DFT results

When monoclinic SbGa$_{3}$Se$_{4}$Te$_{2}$ (space group Cm) is calculated with HSE06, the average distance from Te to its 3 nearest neighbors is 2.733 angstrom.
When monoclinic TaPt$_{2}$S$_{3}$Te$_{3}$ (space group Cm) is calculated with r2SCAN+D3(BJ), the average distance from Te to its 3 nearest neighbors is 2.742 angstrom.
When orthorhombic KCd$_{2}$InTe$_{2}$Se$_{2}$ (space group Fmm2) is calculated with r²SCAN, the average distance from Te to its 3 nearest neighbors is 2.858 angstrom.
When triclinic Hf$_{2}$SnSTe$_{4}$Se (space group P1) is calculated with rVV10, the average distance from Te to its 3 nearest neighbors is 2.996 angstrom.
When triclinic ZnGa$_{2}$STe$_{2}$Se (space group P1) is calculated with r²SCAN, the average distance from Te to its 3 nearest neighbors is 2.620 angstrom.
When monoclinic TiTe$_{3}$ (titanium tritelluride) (space group P2$_{1}$/m) is calculated with r2SCAN+D3(BJ), the average distance from Te to its 3 nearest neighbors is 2.845 angstrom.
We ran r2SCAN+D3(BJ) on monoclinic Pt$_{3}$Se$_{4}$Te$_{2}$ (space group C2/m) and found that its average distance from Te to its 3 nearest neighbors is 2.655 angstrom.